DFT results

Hf₀.₅Zr₀.₅O₂ in the tetragonal P42/nmc phase with 6.25% aluminum and 6.25% tantalum substitution on the cation sublattice (coherent with the (001) plane of the polar phase at -2% biaxial strain, in its own most stable orientation, one SQS supercell (Hf₁₄Zr₁₄Al₂Ta₂O₆₄)) was studied in HSE06 on r2SCAN+rVV10 geometries (remark: not checked against measurements; the tetragonal cell is distorted, and is tetragonal only on average), where its computed E_gap (counting any defect levels) equals 5.40 eV. An O atom (bonded to 4 In; 2.45 Å from the defect) at interstitial H (charge -1; as H on metal; nearest metals In at 1.8 Å, In at 2.3 Å, In at 2.5 Å, In at 2.5 Å and In at 3.2 Å) in amorphous form of In₂O₃ was studied in LAK on r2SCAN geometries (remark: such values missed their lab check; a learned potential made the glass; usually not the lowest form at this charge), where its ¹⁷O quadrupole coupling constant (C_Q) equals 1.92 MHz. Within HSE06 on r2SCAN geometries, a Ga atom (bonded to 5 O; 3.79 Å from the defect) at an O vacancy holding two H (charge +2; as one H on metal and a hydroxyl; the missing O was bonded to 4 Ga; nearest metals Ga at 1.8 Å, Ga at 2.1 Å, Ga at 2.2 Å, Ga at 2.4 Å and Ga at 3.3 Å) in amorphous form of Ga₂O₃ (remark: such values missed their lab check; a learned potential made the glass) is found to have a ⁷¹Ga C_Q of 16.8 MHz. A Zn atom (bonded to 4 O; to 5 O without the defect; 2.39 Å from the defect) at an O vacancy (charge +2; the missing O was bonded to 1 Ga and 3 Zn; nearest metals Zn at 2.2 Å, Zn at 2.4 Å, Ga at 2.4 Å, Zn at 2.6 Å and Ga at 3.1 Å) in amorphous multicomponent oxide with In, Ga and Zn cations in a mole ratio of 1:1:4 was studied in r2SCAN meta-GGA (remark: such values missed their lab check; a learned potential made the glass), where its ⁶⁷Zn quadrupole coupling constant (C_Q) equals 34.2 MHz and its quadrupole asymmetry parameter η equals 0.73. one nitrogen atom introduced into the amorphous Ta₃₆Si₁₄N₅₀ structure (in one cell, at the most stable site, with nearby atoms Si 1.76, Ta 2.03, Ta 2.10, Ta 2.25 Å away, without zero-point energy) was studied in PBEsol on rescaled r2SCAN geometries (remark: not checked against measurements; the glass itself settled at a site, which makes this unsure; a learned potential made the glass), where its solution energy per atom at the most stable site relative to N₂ gas equals -1.68 eV. An ordered monolayer of the thiol C10H5F17S (R-SH → RS* + ½ H2, R = 1H,1H,2H,2H-perfluorodecyl) on clean Ag(111) (1-molecule cell, 2.78 molecules/nm²) was studied in optB88-vdW on rev-vdW-DF2 geometries (remark: not checked against measurements; without the metal adatoms that real thiolates bind), where its per-molecule reaction energy ΔEr (from the uncoated surface and gaseous reactant, ΔEr < 0 favorable) equals -1.87 eV. wurtzite-structure GaN containing 8.33 at.% magnesium and 8.33 at.% silicon relative to total cations ((0001) film, biaxial strain ε = -2%, one quasi-random cation arrangement in a Ga₄₀Mg₄Si₄N₄₈ cell) was studied in DFT (PBEsol) (remark: not checked against measurements), where its lattice constant a equals 3.112 angstrom and its lattice parameter c equals 5.225 angstrom. Within ωB97M-V//PBE0-D3(BJ), the gas-phase reaction RuOF4 → RuF4 + O (remark: not checked against measurements) is found to have a ΔH_298K of reaction of 316.7 kJ mol⁻¹. Within rev-vdW-DF2, the band of the Si-H stretch of SiH bonded to three Si (2 modes per cell) at the reacting site before the step SiH3Cl(g) → SiH3* + Cl* (at two bonded surface atoms (bare Si and bare Si)) on otherwise H-terminated Si(110) (cell covering 1.3 square nanometres) is found to have an intensity-weighted centroid of the harmonic frequencies of 2069 cm^-1. Within rev-vdW-DF2, solid Ti(C5Me5)(C3H3N2)Cl2 (C3H3N2 has SMILES c1cn[n-]c1) (P21/c phase, molecular solid, 4 formula units in each primitive cell) is found to have a shortest intermolecular d(Ti···C) of 4.34 angstrom. gaseous ZrI3 (name: zirconium triiodide) was studied in ωB97M-V without VV10//ωB97X-D3(BJ) (remark: not checked against measurements), where its mean static electronic polarisability equals 22.5 Å^3. An In atom (bonded to 6 O at 2.09 to 2.43 Å) in low-density amorphous InGaZnO₄ (5.53 g/cm³) (melt-quench model no. 4, without defects) was studied in r2SCAN with semicore states (remark: such values missed their lab check, which had only other elements; a learned potential made the glass), where its C_Q (e²qQ/h) of ¹¹⁵In equals 245 MHz.